According to DFT-r2SCAN, trigonal BaRh2As2 (No. 154) has a formation energy of -0.9 eV/atom.